DFT results

Formula  Symmetry  System  Theory  Remark  Result
4H-SiC  P63mc  Re on Si's site, on the 2b site with 4 C neighbours at a mean 1.89 Å  r²SCAN with HSE06 band edges  such peaks were too low in GaN  emission peak if radiative (hole capture at charge 0) 1.82 eV
ordered In0.125Al0.875N  Cm, No. 8  B incorporated on the Al sublattice (B_Al), atomically ordered alloy, substitution at the 4b Wyckoff site, 4 neighbouring N atoms, average site–N distance 1.89 Å  r²SCAN with HSE06 band edges  such peaks were too low in GaN  emission peak if radiative (electron capture at charge +1) 2.65 eV